According to r2SCAN, Sc2Zr7N10 (P63/mmc) (species: HfO2 O2) has an energy given off on taking up solid HfO2 of 0.12 eV per formula unit of HfO₂, a gravimetric HfO2 uptake in the first step of 36.4 %, an exothermicity of the O2 uptake reaction of 8.33 eV per molecule and a gravimetric O2 uptake in the first step of 1.7 %.